Simulation summary

With r2SCAN+rVV10, we obtain for SnS2 in R-3m, rhombohedral a CBM effective mass of 0.54 m₀.
With r2SCAN+rVV10, we obtain for C14H26NiO6 in P-1, triclinic a CBM effective mass of 21.00 m₀.
With r2SCAN+rVV10, we obtain for KCuAuBr6 in P1, triclinic a CBM effective mass of 5.30 m₀.
With r2SCAN+rVV10, we obtain for RhSeBr in C2/m, monoclinic a CBM effective mass of 0.50 m₀.
With r2SCAN, we obtain for Li6MoN4 in P4_2/nmc, tetragonal a CBM effective mass of 2.10 m₀.
With r2SCAN, we obtain for KCu(CO3)2 in R-3 a CBM effective mass of 15.00 m₀.
Calculations on Sr(OH)Cl·4H2O in P-1, triclinic with r2SCAN+rVV10 yield a CBM effective mass of 0.52 m₀.
Calculations on SrGdCuTe3 in Cmcm, orthorhombic with r2SCAN+rVV10 yield a CBM effective mass of 0.58 m₀.
With r2SCAN+rVV10, we obtain for BaAg2SiSe2S2 in Fmm2, orthorhombic a CBM effective mass of 0.22 m₀.
Calculations on BiBrCl2 in Cm, monoclinic with r2SCAN+rVV10 yield a CBM effective mass of 0.93 m₀.
With r2SCAN+rVV10, we obtain for C5H9N2O8Tm in C222_1, orthorhombic a CBM effective mass of 5.80 m₀.
Calculations on C7H5AgN4 in P2_1/c, monoclinic with r2SCAN+rVV10 yield a CBM effective mass of 2.10 m₀.
Calculations on HgReO4Cl in C2/m, monoclinic with r2SCAN+rVV10 yield a CBM effective mass of 2.80 m₀.
Calculations on BiSiF7 in P2_1, monoclinic with r2SCAN yield a CBM effective mass of 1.30 m₀.
With r2SCAN+rVV10, we obtain for K2PbUTe4 in P2/m, monoclinic a CBM effective mass of 6.90 m₀.
Calculations on Cs3Rb2InBr6 in C2/m, monoclinic with r2SCAN+rVV10 yield a CBM effective mass of 0.70 m₀.